Computed values

At the r2SCAN meta-GGA level, NaCl-type tin monosulfide shows a CIELAB lightness of 79, a CIELAB a* of -1, a CIELAB b* of -3 and a metric chroma C*ab of 3. At the r2SCAN meta-GGA level, the La-Au-Ga compound La3AuGa2 [P4/mmm, tetragonal] shows a 11 component of the elastic stiffness tensor in Voigt notation of 82.2 GPa, a 12 component of the elastic stiffness tensor in Voigt notation of 39.2 GPa, a 13 component of the elastic stiffness tensor in Voigt notation of 55.5 GPa, a 33 component of the elastic stiffness tensor in Voigt notation of 63.0 GPa, a 44 component of the elastic stiffness tensor in Voigt notation of 23.4 GPa and a 66 component of the elastic stiffness tensor in Voigt notation of 36.6 GPa. According to r²SCAN+U, Ba2VO(PO4)2 [C2/c, monoclinic] has a Weiss constant θ of 1.6 K. According to r2SCAN meta-GGA, antiperovskite Li3HTe has a mean atoms-in-molecules (AIM) basin volume for Li of 3.8 Å3, a mean atoms-in-molecules (AIM) basin volume for H of 14.4 Å3 and a mean atoms-in-molecules (AIM) basin volume for Te of 48.2 Å3. At the HSE06 hybrid DFT level, ZnMnIn2F6 (zinc manganese indium fluoride) [Fm-3m, cubic] shows a calculated bandgap of 3.71 eV. According to r2SCAN meta-GGA, La4GaSiN [Cmcm, orthorhombic] has an imaginary part of the interband dielectric function at 0.5 eV of 30, an imaginary part of the interband dielectric function at 0.75 eV of 28, an imaginary part of the interband dielectric function at 1 eV of 27, an imaginary part of the interband dielectric function at 1.25 eV of 22, an imaginary part of the interband dielectric function at 1.5 eV of 18 and an imaginary part of the interband dielectric function at 2 eV of 14. According to r2SCAN meta-GGA, the Ta-Rh compound TaRh2 [I41/amd, tetragonal] has an absorption cross section per unit volume of a small sphere in water from 400 to 700 nm of 7.7 μm²/μm³ and an absorption cross section per unit volume of a small sphere in water from 700 to 1350 nm of 2.7 μm²/μm³. At the r²SCAN+rVV10 level, Nb3OBr7 [P3m1, trigonal] shows an n-type DOS effective mass of 5.6 m_e, an effective density of states in the conduction band at 300 K of 3.3e+20 per cm³, an energy separation between the two lowest conduction bands of 0.91 eV, an effective mass of holes of 6.2 m_e, a mh* (DOS) of 14 m_e and a valence-band effective DOS at 300 K of 1.3e+21 per cm³. At the r2SCAN meta-GGA level, NaAg2InF6 [P21/c] shows an E_hull of 0.0 meV per atom, a cohesive energy of 3.66 eV/atom and a density of 5.50 g/cc. At the r2SCAN meta-GGA level, Ni6ZnB3 (nickel zinc boride) [Cmc21, orthorhombic] shows a Re εr at 633 nm wavelength of -3.3 and an imaginary part of the dielectric function at 633 nm of 19. At the r2SCAN meta-GGA level, La4InSnN (lanthanum indium tin nitride) [Cmcm, orthorhombic] shows a rigidity modulus of 26.7 GPa, a Young's modulus (Y) of 69.0 GPa, a Poisson's ratio σ of 0.29, a density of 6.22 g/cc, an inverse volume compressibility of 54.4 GPa and a universal elastic anisotropy index of 0.59. According to r2SCAN meta-GGA, NaCaTaO4 (sodium calcium tantalum oxide) [Cmcm, orthorhombic] has an n-type DOS effective mass of 0.54 m_e, an effective density of states in the conduction band at 300 K of 1e+19 per cm³, an energy separation between the two lowest conduction bands of 1.23 eV, an effective mass of holes of 2.4 m_e, a mh* (DOS) of 3.9 m_e and a valence-band effective DOS at 300 K of 1.9e+20 per cm³. At the r2SCAN meta-GGA level, YSc3(BO3)4 [R32, rhombohedral] shows a hole effective mass mh* in the (001) plane of 4.2 m_e and a c-axis hole mass mh,c of 3.7 m_e. According to r²SCAN+rVV10, C14H12CoN4O5 [C2/m] has an onset of opposite-spin states below the top of the valence band of 0.35 eV and an energy of the other spin channel's band edge above the conduction band minimum of 0.01 eV. According to r²SCAN+rVV10, C19H14F2O5 [P-1] has a me* of 10.00 m_e. According to r2SCAN meta-GGA, the Mg-Mn-Rh compound Mg2MnRh9 [P4/mmm, tetragonal] has a mean atoms-in-molecules (AIM) basin volume for Mg of 4.9 Å3, a mean atoms-in-molecules (AIM) basin volume for Mn of 9.8 Å3 and a mean atoms-in-molecules (AIM) basin volume for Rh of 16.6 Å3. At the r2SCAN meta-GGA level, BaSrZnIn [F-43m] shows an absorption cross section per unit volume of a small sphere in water from 400 to 700 nm of 31 μm²/μm³ and an absorption cross section per unit volume of a small sphere in water from 700 to 1350 nm of 7.4 μm²/μm³. According to HSE06 hybrid DFT, gallium(III) telluride [Cc, monoclinic] has a calculated minimum direct band gap of 1.51 eV, a calculated band gap including spin-orbit coupling of 1.14 eV and a calculated Eg^dir (with SOC) of 1.30 eV. Measurements on Ga2Te3 (defect zincblende, F-43m) find a band gap of 1.35 eV. At the r2SCAN meta-GGA level, the Sc-Ni-Zn compound ScNiZn [Pnma, orthorhombic] shows a Re εr at 633 nm wavelength of -3.6 and an imaginary part of the dielectric function at 633 nm of 21. According to r2SCAN meta-GGA, NdTeF [P4/nmm] (remark: 4f levels left out) has a calculated minimum direct band gap of 0.86 eV, a calculated band gap including spin-orbit coupling of 0.56 eV and a calculated Eg^dir (with SOC) of 0.56 eV. According to r²SCAN+U, Ba7CuFe6F34 (barium copper iron fluoride) [C2/m, monoclinic] has an E_hull of 0.0 meV per atom and a density of 4.58 g/cc. According to r2SCAN meta-GGA, the 119Sn Mössbauer spectrum of MgSn [Amm2] has an average Mössbauer isomer shift (IS) referenced to CaSnO3 or SnO2 of 2.55 mm/s. At the r²SCAN+U level, ZnNiGeO4 [Cmcm, orthorhombic] shows a me*[001] of 0.27 m_e, a me*[010] of 0.31 m_e and a me*[100] of 0.34 m_e. At the r²SCAN+rVV10 level, C7H15NaO7Te [P21, monoclinic] shows a Pugh ratio (K/G) of 1.90, a longitudinal sound velocity vL of 3.95 km s⁻¹, a vt of 2.20 km s⁻¹, an average sound velocity of 2.45 km s⁻¹, a Debye temperature θD of 349 K and a minimum lattice contribution to the thermal conductivity of 1.1 W m-1 K-1. At the r²SCAN+rVV10 shifted to the HSE06 gap level, Rb2PtPo2 [Immm] shows a n(0) of 2.74, an optical dielectric constant of 7.51, an optical constant n at 589 nm of 3.68, a zero-frequency electronic birefringence Δn(0) of 0.962, a birefringence (λ = 589 nm) of 1.982 and a direct absorption onset at α = 1 μm⁻¹ of 1.96 eV. At the r²SCAN+rVV10 level, CaSc2Po4 [P2/m, monoclinic] shows a N(EF) including spin-orbit coupling of 0.09 per eV per atom. At the r2SCAN meta-GGA level, Cu2ZnSnSeS3 [P1, triclinic] shows a me* of 0.12 m_e. At the r2SCAN meta-GGA level, the Mg-Rh-Zn compound MgRh4Zn3 [R-3m, rhombohedral] shows a CIELAB lightness of 74, a CIELAB a* of 2, a CIELAB b* of -5 and a metric chroma C*ab of 5. According to HSE06 hybrid DFT, CoAu2(CN)8·8H2O [P-1, triclinic] has a calculated bandgap of 4.04 eV. At the r²SCAN+rVV10 level, KCePuS4 [Imma] shows an absolute value of the spin moment μS at the Ce site (SOC included) of 0.66 μB, an absolute value of the spin moment μS at the Pu site (SOC included) of 4.12 μB and a total spin magnetization with SOC of 4.84 μB per formula unit. According to r2SCAN meta-GGA, HfZr3Pd2 [P4mm] has a rigidity modulus of 52.4 GPa, a Young's modulus (Y) of 139 GPa, a Poisson's ratio σ of 0.33, a density of 9.29 g/cc, an inverse volume compressibility of 132 GPa and a universal elastic anisotropy index of 0.52. According to r2SCAN meta-GGA, YBe3As3 [R-3] has an n-type DOS effective mass of 1.8 m_e, an effective density of states in the conduction band at 300 K of 5.9e+19 per cm³, an energy separation between the two lowest conduction bands of 0.40 eV, an effective mass of holes of 0.29 m_e, a mh* (DOS) of 0.51 m_e and a valence-band effective DOS at 300 K of 9.1e+18 per cm³.